Q: What does transition-state theory on optB88-vdW//r²SCAN+rVV10 give for H2O adsorbed on a full inhibitor layer of trimethoxy(propyl)silane (bound by Si(nPr)(OMe)3 + H* → SiC5H13O2* + CH4O; 1.8 per nm²) on TiN(111), with a full layer of O in the places of the next N, and H on one O in three (1.62 nm² cell, gas at 10 Pa) (remark: r2SCAN+rVV10 missed its lab check on layers' densities and losses)?
A: The log10 of the equilibrium site occupancy (fraction of sites) by the intact molecule at 250 °C, neglecting reactions is -4.9.

Task: estimate the ωB97M-V//r²SCAN+rVV10 result for the reaction Si3H8 → SiH(SiH3)2* + H* on Si0.5Ge0.5(100)-(2×1), with one Cl on each dimer atom (1.22 nm² cell) (remark: not checked against measurements; one random arrangement of the alloy).
Answer: energy change of reaction from isolated reactants to adsorbed products 0.01 eV

Task: estimate the transition-state theory on optB88-vdW//r²SCAN+rVV10 result for MoO2Cl2 adsorbed on a full inhibitor layer of butanethiol (bound by BuSH → C4H9S* + ½ H2; 7.0 per nm²) on bare Rh(111) (0.99 nm² cell) (remark: not checked against measurements; its electronic state is in doubt; r2SCAN+rVV10's magnetism here may be an artefact; with estimated vibrations).
Answer: log10 of the rate constant for non-dissociative desorption in s⁻¹ at 250 °C 12.2

Q: What does HSE06-D3(BJ)//r²SCAN+rVV10 give for the reaction Si2H6 → SiH3* + SiH3* on a-HfO2 (6.7 OH/nm²) (lateral cell area: 1.19 nm²) (remark: r2SCAN+rVV10 missed its lab check on barriers; one patch of a glass that a learned potential made; other bonds change too)?
A: The activation energy from the adsorbed state is 0.71 eV and the ETS relative to the separated reactants is -0.08 eV.

Q: What does transition-state theory on rev-vdW-DF2//r²SCAN+rVV10 give for the reaction [O]* + MoF6 → F* + [O]MoF5* at a full inhibitor layer of acetic acid (bound by AcOH → C2H3O* + O* + ½ H2; 3.9 per nm²) on bare (110) face of molybdenum (A = 1.54 nm², P = 10 Pa) (remark: not checked against measurements; the adsorbed precursor is ionized, so this holds only at about one per cell; with estimated vibrations)?
A: The log10 of the forward turnover frequency in s⁻¹ at 400 °C, neglecting the reverse reaction is 4.1.

Task: estimate the transition-state theory on r²SCAN+rVV10 result for the reaction Ru(EtCp)2 → C14H17Ru* + H* (by C-H scission; Ru(EtCp)2 = bis(ethylcyclopentadienyl)ruthenium) at a full inhibitor layer of 1,2,4-triazole (bound by triazole → C2H2N3* + ½ H2; 5.4 per nm²) on bare (111) face of copper (A = 1.48 nm², P = 10 Pa) (remark: not checked against measurements; a lower path may exist; assumes that the H is carried off; the inhibitors move aside, over an unknown barrier; with estimated vibrations).
Answer: log10(r_net / s⁻¹) per site at 150 °C, competing reactions neglected -13.0, log10(r_net / s⁻¹) per site at 250 °C, competing reactions neglected -10.7 and log10(r_net / s⁻¹) per site at 350 °C, competing reactions neglected -9.0

Task: estimate the transition-state theory on optB88-vdW//r²SCAN+rVV10 result for the reaction Ru(acac)3 → Ru(acac)2* + acac* (Ru(acac)3 = tris(acetylacetonato)ruthenium) on bare Co(0001) (1.47 nm² cell, gas at 10 Pa) (remark: r2SCAN+rVV10 missed its lab check on sticking probabilities; crowded by its periodic images; from a constrained structure, not a true saddle; the adsorbed molecule has a nearly broken bond; with estimated vibrations).
Answer: Arrhenius activation energy of the reaction from the adsorbed state at 250 °C 0.46 eV, log10[k(250 °C)/s⁻¹] for the adsorbed precursor state reacting 7.2 and log10 of the forward turnover frequency in s⁻¹ at 250 °C, neglecting the reverse reaction 4.1

Task: estimate the transition-state theory on optB88-vdW//r²SCAN+rVV10 result for the reaction [C6H6N]* + MoO2Cl2 → Cl* + [C6H6N]MoO2Cl at a full inhibitor layer of aniline (bound by aniline → C6H6N* + ½ H2; 3.5 per nm²) on W(110), with half a layer of O in threefold hollows (2×1) (1.70 nm² cell, gas at 10 Pa) (remark: not checked against measurements; an unconfirmed saddle; with estimated vibrations).
Answer: log10(r_net / s⁻¹) per site at 250 °C, competing reactions neglected -13.7, log10(r_net / s⁻¹) per site at 400 °C, competing reactions neglected -10.8 and log10(r_net / s⁻¹) per site at 550 °C, competing reactions neglected -9.0

Q: What does HSE06-D3(BJ)//r²SCAN+rVV10 give for the reaction Ru(PhEt)* + H2 → Ru(H2)* + PhEt (with the co-reactant's H-H bond parted) on amorphous Si3N4 with 4.3 NH2 and 4.3 NH per nm², carrying the product of Ru(PhEt)(Et-chd) → Ru(PhEt)* + Et-chd (lateral cell area: 1.16 nm²) (remark: not checked against measurements; a lower path may exist; from a constrained structure, not a true saddle; its edge-sharing tetrahedra may be unusually reactive; one patch of a glass that a learned potential made; the precursor's own reaction is doubtful; the reference surface relaxed to a lower form; the slab has a lower form; the surface rearranged as it relaxed)?
A: The ETS relative to the separated reactants is 0.75 eV.

Task: estimate the HSE06-D3(BJ)//r²SCAN+rVV10 result for HfCl4 adsorbed on a full inhibitor layer of butylphosphonic acid (bound by BuPO3H2 + OH* → PC4H10O3* + H2O; 1.4 per nm²) on amorphous WO3 surface bearing 4.1 OH groups per square nanometer, a model of the native oxide on W metal (lateral cell area: 1.46 nm²) (remark: not checked against measurements; one patch of a glass that a learned potential made; the adsorbed precursor has a lower state, perhaps behind a barrier).
Answer: non-dissociative adsorption energy (negative if bound) -1.28 eV

Q: What does transition-state theory on HSE06-D3(BJ)//r²SCAN+rVV10 give for the reaction Mo(C6H6)(C6H5)* + H2 → Mo(C6H5)(H2)* + C6H6 (with the co-reactant's H-H bond parted) on Cu2O(100) with 5.6 bridging OH per nm² (a model of copper's native oxide), carrying the product of Mo(C6H6)2 → C12H11Mo* + H* (by C-H scission) (1.43 nm² cell, gas at 10 Pa) (remark: not checked against measurements; a higher saddle may lie on the way; a lower path may exist; an approximate top, which may be no true saddle; an unconfirmed saddle; the precursor's own reaction is doubtful; with estimated vibrations)?
A: The Arrhenius activation energy of the reaction from the adsorbed state at 250 °C is 1.47 eV, the log10[k(250 °C)/s⁻¹] for the adsorbed precursor state reacting is -2.0 and the lg of the reactive collision probability at the surface at 250 °C is -14.9.

Q: What does transition-state theory on rev-vdW-DF2//r²SCAN+rVV10 give for the reaction Ru(cymene)(chd·H)* + H2 → Ru(chd·H)(H2)* + cymene (with further changes of bonds) on Si(100)-(2×1), with one H on each dimer atom, carrying the product of Si-H* + Ru(cymene)(chd) → Si-Ru(cymene)(chd·H)* (A = 1.18 nm², P = 10 Pa) (remark: not checked against measurements; a lower path may exist; other bonds change too; the precursor's own reaction is doubtful; with estimated vibrations)?
A: The log10(r_net / s⁻¹) per site at 150 °C, competing reactions neglected is -9.7, the log10(r_net / s⁻¹) per site at 250 °C, competing reactions neglected is -7.0, the log10(r_net / s⁻¹) per site at 350 °C, competing reactions neglected is -5.2 and the log10(r_net / s⁻¹) per site at 450 °C, competing reactions neglected is -3.9.

Q: What does r²SCAN+rVV10 give for the reaction RuO4 → RuO3* + O* at a full inhibitor layer of 1-octanethiol (bound by OctSH → C8H17S* + ½ H2; 5.7 per nm²), less one molecule per cell, on bare (0001) face of ruthenium (lateral cell area: 1.57 nm²) (remark: not checked against measurements; from a constrained structure, not a true saddle; the reference layer relaxed to a lower form)?
A: The ETS relative to the separated reactants is -4.28 eV and the TS energy on the inhibited surface relative to that on the uninhibited surface, each at its best site is 0.99 eV.

Q: What does optB88-vdW//r²SCAN+rVV10 give for the reaction C2F3O2* + H2O → CF3COOH + OH* at a full inhibitor layer of CF3COOH (bound by CF3COOH + OH* → C2O2F3* + H2O; 3.4 per nm²) on a-SiO2 (4.1 OH/nm²) (lateral cell area: 1.45 nm²) (remark: r2SCAN+rVV10 missed its lab check on layers' densities and losses; an unconfirmed saddle; one patch of a glass that a learned potential made; the slab has a lower form)?
A: The activation energy from the adsorbed state is 0.74 eV and the ETS relative to the separated reactants is 0.16 eV.

Task: estimate the transition-state theory on r²SCAN+rVV10 result for the reaction MoCl5 → MoCl4* + Cl* at a full inhibitor layer of aniline (bound by aniline → C6H6N* + H*; 3.6 per nm²), less one molecule per cell, on bare CoSi2(111), ending in a Si-Co-Si trilayer (1.10 nm² cell, gas at 10 Pa) (remark: not checked against measurements; from a constrained structure, not a true saddle; with estimated vibrations).
Answer: log10(r_net / s⁻¹) per site at 250 °C, competing reactions neglected 4.1, log10(r_net / s⁻¹) per site at 400 °C, competing reactions neglected 4.1 and log10(r_net / s⁻¹) per site at 550 °C, competing reactions neglected 4.0

Q: What does transition-state theory on optB88-vdW//r²SCAN+rVV10 give for H2 adsorbed on amorphous Ta2O5 with 4.7 OH per nm², carrying the product of O-H* + Mo(NtBu)2(NMe2)2 → O-Mo(NtBu)2(NMe2)* + HNMe2 (1.27 nm² cell) (remark: not checked against measurements; one patch of a glass that a learned potential made; the reference surface relaxed to a lower form; the slab has a lower form)?
A: The log10 of the rate constant for non-dissociative desorption in s⁻¹ at 150 °C is 12.9, the log10 of the rate constant for non-dissociative desorption in s⁻¹ at 250 °C is 12.9, the log10 of the rate constant for non-dissociative desorption in s⁻¹ at 350 °C is 12.9 and the log10 of the rate constant for non-dissociative desorption in s⁻¹ at 450 °C is 12.8.

Q: What does r²SCAN+rVV10 give for the reaction O-H* + MoCl5 → O-MoCl4* + HCl at a full inhibitor layer of phenylphosphonic acid (bound by PhPO3H2 + OH* → PC6H6O3* + H2O; 3.6 per nm²) on a-Al2O3 (7.2 OH/nm²) (lateral cell area: 1.11 nm²) (remark: not checked against measurements; one patch of a glass that a learned potential made; other bonds change too; the slab has a lower form)?
A: The energy change of reaction from isolated reactants to adsorbed products is 1.67 eV and the ΔE, separated reactants → separated products is 1.84 eV.

Q: What does transition-state theory on optB88-vdW//r²SCAN+rVV10 give for the reaction BuPO3H2* → BuPO3H2 at a full inhibitor layer of butylphosphonic acid (bound by BuPO3H2 + OH* → PC4H10O3* + H2O; 3.4 per nm²) on amorphous MoO3 slab with a surface OH density of 4.1 per nm², modeling the native oxide on molybdenum (lateral cell area: 1.46 nm²) (remark: r2SCAN+rVV10 missed its lab check on layers' densities and losses; from a constrained structure, not a true saddle; one patch of a glass that a learned potential made; with estimated vibrations)?
A: The Arrhenius Ea of the forward reaction at 250 °C is 1.37 eV and the decadic logarithm of the rate constant for the forward step in s⁻¹ at 250 °C is 0.3.

Q: What does transition-state theory on rev-vdW-DF2//r²SCAN+rVV10 give for HfCl4 adsorbed on a full inhibitor layer of aniline (bound by aniline → aniline*; 1.3 per nm²), less one molecule per cell, on bare Ir(111) (1.59 nm² cell) (remark: not checked against measurements; a better pose may have been missed; with estimated vibrations)?
A: The Arrhenius activation energy Ea,des for desorption of the intact molecule, T = 250 °C is 1.92 eV, the log10 of the rate constant for non-dissociative desorption in s⁻¹ at 150 °C is -5.6, the log10 of the rate constant for non-dissociative desorption in s⁻¹ at 250 °C is -1.2 and the log10 of the rate constant for non-dissociative desorption in s⁻¹ at 350 °C is 1.8.

Task: estimate the rev-vdW-DF2//r²SCAN+rVV10 result for the reaction MoO2Cl2 → MoO2Cl2* (between the inhibitors) at a full inhibitor layer of butanethiol (bound by BuSH → C4H9S* + H*; 4.4 per nm²), less one molecule per cell, on bare NiSi(010), in the setting Pnma, whose b is the shortest axis (1.13 nm² cell) (remark: not checked against measurements; other bonds change too; the reference layer relaxed to a lower form; the slab has a lower form).
Answer: energy change of reaction from isolated reactants to adsorbed products -1.93 eV

Task: estimate the transition-state theory on optB88-vdW//r²SCAN+rVV10 result for the reaction C4H7O* → C3H7* + CO* at a full inhibitor layer of butanal (bound by butanal → C4H7O* + ½ H2; 5.4 per nm²) on bare (111) face of platinum (lateral cell area: 1.67 nm²) (remark: r2SCAN+rVV10 missed its lab check on layers' densities and losses; the reference surface relaxed to a lower form; with estimated vibrations).
Answer: decadic logarithm of the rate constant for the forward step in s⁻¹ at 250 °C -2.7

Task: estimate the transition-state theory on rev-vdW-DF2//r²SCAN+rVV10 result for the reaction [C6H6N]* + MoCl5 → Cl* + [C6H6N]MoCl4 at a full inhibitor layer of aniline (bound by aniline + OH* → C6H6N* + H2O; 4.9 per nm²), less one molecule per cell, on hydroxylated (0001) surface of wurtzite ZnO with 5.6 bridging OH groups per nm² (A = 1.44 nm², P = 10 Pa) (remark: not checked against measurements; from a constrained structure, not a true saddle; the polar slab has an unscreened field; the reference layer relaxed to a lower form; with estimated vibrations).
Answer: lg of the reactive collision probability at the surface at 400 °C -12.8